Computed values

[DFT-r2SCAN] ZrNiPd2 (space group P4/mmm): average Bader charge of Zr = 1.74 e, average Bader charge of Ni = -0.32 e, average Bader charge of Pd = -0.71 e
[DFT-r2SCAN] Sc2FeNiC (space group P4/mmm): average Bader charge of Sc = 1.60 e, average Bader charge of Fe = -0.01 e, average Bader charge of Ni = -1.35 e, average Bader charge of C = -1.85 e
[r2SCAN+U] K2LiMn(CO3)(PO4) (space group P21/m): average Bader charge of K = 0.86 e, average Bader charge of Li = 0.92 e, average Bader charge of Mn = 1.57 e, average Bader charge of C = 2.34 e, average Bader charge of P = 3.86 e, average Bader charge of O = -1.49 e
[DFT-r2SCAN] Ca2In3Ge2 (space group Cmmm): average Bader charge of Ca = 1.36 e, average Bader charge of In = -0.23 e, average Bader charge of Ge = -1.01 e
[DFT-r2SCAN] Ba8MgAu4 (space group C2/m): average Bader charge of Ba = 0.94 e, average Bader charge of Mg = -1.39 e, average Bader charge of Au = -1.53 e
[DFT-r2SCAN] PrOs2 (space group Fd-3m): average Bader charge of Pr = 1.48 e, average Bader charge of Os = -0.74 e
[r2SCAN+rVV10] C14H16CuN2O6 (space group P21/c): average Bader charge of N = -1.32 e, average Bader charge of H = 0.22 e, average Bader charge of Cu = 1.22 e, average Bader charge of C = 0.39 e, average Bader charge of O = -1.26 e
[DFT-r2SCAN] Ti3Ru2Pt (space group P4/mmm): average Bader charge of Ti = 1.47 e, average Bader charge of Ru = -1.41 e, average Bader charge of Pt = -1.61 e
[r2SCAN+rVV10] Rb2LiCaBr5 (space group Cmc21): average Bader charge of Rb = 0.84 e, average Bader charge of Li = 0.90 e, average Bader charge of Ca = 1.56 e, average Bader charge of Br = -0.83 e
[DFT-r2SCAN] Y12ScC7 (space group R-3): average Bader charge of Y = 1.21 e, average Bader charge of Sc = 1.75 e, average Bader charge of C = -2.33 e
[r2SCAN+U] Fr2CrH4F10 (space group P21/c): average Bader charge of Fr = 0.97 e, average Bader charge of Cr = 2.33 e, average Bader charge of H = 0.75 e, average Bader charge of F = -0.73 e
[DFT-r2SCAN] LaCo8Si5 (space group I4/mcm): average Bader charge of La = 1.57 e, average Bader charge of Co = -0.22 e, average Bader charge of Si = 0.04 e